First-principles data

| compound | space group | theory | computed energy gap including spin-orbit interaction [eV] |
|---|---|---|---|
| LaPo₂ | P4/nmm, No. 129 | r2SCAN+rVV10 | 0.00 |
| AuSn5Se4 | I4/mmm | r2SCAN+rVV10 | 0.00 |
| Bi₂Pd₈Se | C2/m, No. 12 | r²SCAN | 0.00 |
| HfNiTi₄ | P4/mmm, No. 123 | r²SCAN | 0.00 |
| Hf2CuZn3 | Pmm2 | r²SCAN | 0.00 |
| IrNp₃O₁₂Rb₂ | R3̄m, No. 166 | r²SCAN | 0.00 |
| Ba8PtAu4 | R-3m | r²SCAN | 0.00 |
| HfTiMoCo | F-43m | r²SCAN | 0.00 |